First-principles data

* Ni3ZnO7 (R-3), S substituting for O (next to 3 Ni), 1 in 28: DFT-LDA (remark: doubtful: it includes the strain energy of another functional's geometry) energy of substitution 1.20 eV
* Ga9In2Mg (P4/mmm, tetragonal), substitutional Pb on the In site (Pb_In), substitution level 1/8: DFT-LDA (remark: doubtful: it includes the strain energy of another functional's geometry) energy of substitution 0.07 eV
* Mn5Si3-type pentatitanium trisilicide, substitutional W on the Si site (W_Si), substitution level 1/12: HSE06 hybrid DFT energy of substitution 3.76 eV
* Fe3Ir (Fm-3m), Mn substituting for Fe (next to 8 Fe), 1 in 24: DFT (PBEsol) energy of substitution 0.29 eV
* Nb12MoAl3 (Pmmm), Hg substituting for Al (site 1 of 2), 1 in 6: DFT (PBEsol) energy of substitution 0.79 eV
* Al3Pt5 (Pbam, orthorhombic), substitutional As on the Al site (As_Al) (next to 2 Al and 10 Pt), substitution level 1/12: r2SCAN+rVV10 energy of substitution 3.03 eV
* Ba3SrTa2O9 (P-3m1), Ni substituting for Ta, 1 in 4: DFT (PBEsol) energy of substitution 9.77 eV
* ordered Ga0.25Al0.75N (P-4m2, tetragonal), substitutional Hg on the Al site (Hg_Al) (site 2 of 2), substitution level 1/24: r2SCAN meta-GGA energy of substitution 7.54 eV
* chalcopyrite silver aluminium sulfide (I-42d, tetragonal), substitutional W on the Al site (W_Al), substitution level 1/10: MS0 (remark: doubtful: it includes the strain energy of another functional's geometry) energy of substitution 5.10 eV
* ordered Mg0.4Cd0.4Zn0.2S (Cm, monoclinic), substitutional Cu on the Zn site (Cu_Zn), substitution level 1/5: HSE06 hybrid DFT energy of substitution 1.99 eV
* InPd2RhSc4 (R-3m, rhombohedral), substitutional Zn on the Pd site (Zn_Pd), substitution level 1/8: r2SCAN+SOC energy of substitution 0.95 eV
* Pt2Au2Cu3 (P-1), Zn substituting for Au, 1 in 8: DFT (PBEsol) energy of substitution -0.78 eV
* Mo6TiV (P4/mmm, tetragonal), substitutional Zr on the vanadium site (Zr_V), substitution level 1/4: DFT (PBEsol) energy of substitution 0.60 eV
* lutetium orthovanadate (C2/c, monoclinic), substitutional Ir on the vanadium site (Ir_V), substitution level 1/4: DFT (PBEsol) energy of substitution 7.86 eV
* PSU (P4/nmm, tetragonal), substitutional Cl on the S site (Cl_S), substitution level 1/8: DFT (PBEsol) energy of substitution 0.85 eV
* Tl3BO3 (P63/m), Ga substituting for B, 1 in 4: DFT (PBEsol) energy of substitution 2.70 eV
* GaAl3P2As2 (Cmm2), Ge substituting for Ga, 1 in 4: r2SCAN meta-GGA energy of substitution 1.84 eV
* La4YSe5 (I4/mmm), Te substituting for Se (next to 6 La), 1 in 25: DFT-LDA (remark: doubtful: it includes the strain energy of another functional's geometry) energy of substitution 1.12 eV
* calcium silicon nitride (Pna2_1, orthorhombic), substitutional O on the N site (O_N) (site 1 of 2), substitution level 1/16: HSE06 hybrid DFT (remark: doubtful: it includes the strain energy of another functional's geometry) energy of substitution -0.35 eV
* lead(II,IV) oxide (Pbam, orthorhombic), substitutional Ca on the Pb site (Ca_Pb) (site 2 of 2), substitution level 1/12: HSE06 hybrid DFT energy of substitution -3.49 eV
* Ag2Ga5Mg (Pbam, orthorhombic), substitutional Zn on the Ga site (Zn_Ga) (site 2 of 3), substitution level 1/20: GAM (remark: doubtful: it includes the strain energy of another functional's geometry) energy of substitution 0.48 eV
* CsCuLa2Se4 (Cmcm, orthorhombic), substitutional P on the Se site (P_Se) (next to 1 Cu), substitution level 1/16: r2SCAN meta-GGA energy of substitution 2.47 eV
* C15 TiCo2 (Fd-3m), Ge substituting for Co, 1 in 16: r2SCAN meta-GGA energy of substitution -1.06 eV
* ordered In0.125Ga0.375Al0.5As (Cm, monoclinic), substitutional Se on the As site (Se_As) (site 5 of 8), substitution level 1/24: MACE-MPA-0 (machine-learned potential) energy of substitution -0.17 eV
* C15 Cr2Ti, substitutional Y on the Cr site (Y_Cr), substitution level 1/16: HSE06 hybrid DFT energy of substitution 3.33 eV
* GeSnSr (P3m1, trigonal), substitutional In on the Sn site (In_Sn), substitution level 1/9: r2SCAN meta-GGA (remark: doubtful) energy of substitution -0.12 eV
* CuGaY4Zn2 (R-3m, rhombohedral), substitutional Mg on the Zn site (Mg_Zn), substitution level 1/8: r2SCAN meta-GGA energy of substitution 0.67 eV
* lead diselenide (I4/mcm, tetragonal), substitutional As on the Se site (As_Se), substitution level 1/16: PBEsol+SOC (remark: doubtful: it includes the strain energy of another functional's geometry) energy of substitution 0.64 eV
* Rb3KNa2Bi2 (P3m1), Sn substituting for Bi (site 1 of 2), 1 in 8: DFT (PBEsol) energy of substitution 1.32 eV
* orthorhombic zinc silicon nitride (Pna2_1, orthorhombic), substitutional S on the N site (S_N) (site 2 of 2), substitution level 1/16: r2SCAN+rVV10 energy of substitution 4.03 eV
* Ge2Na2Se6Zn (Fmmm, orthorhombic), substitutional As on the Se site (As_Se) (2-fold site), substitution level 1/24: DFT (PBEsol) energy of substitution 1.61 eV
* NNbTi3 (R-3m, rhombohedral), substitutional W on the Nb site (W_Nb), substitution level 1/7: DFT-LDA (remark: doubtful: it includes the strain energy of another functional's geometry) energy of substitution 0.20 eV